DFT results

## AlScN2 (Pna21)
HSE results
enthalpy of formation: -1.61 eV/atom